Simulation summary

Compound, Space group, Case, Functional, Remark, Surface energy [J/m2]
chalcopyrite CdSiAs2, -, (101) surface plane, r2SCAN+rVV10, -, 0.90
CuZn2NiS4, No. 121, (110) surface plane, r²SCAN, -, 0.60
Mo9Zn7Al20, No. 12, (301) surface plane, r²SCAN, -, 1.79
FeRuGa6, No. 65, "(201) surface plane, NSP calculation", r²SCAN, -, 1.42
Mg2ZnN2, Ibam, (141) surface, r²SCAN, perhaps lowered by a distortion, 1.19
ScAlGe3O9, No. 2, (10-3) surface plane, r²SCAN, -, 1.14
CdIn4As4Se, No. 160, (11-26) surface plane, r2SCAN+rVV10, -, 0.84
Ti2GeN4, No. 227, (100) surface plane, r²SCAN, -, 1.72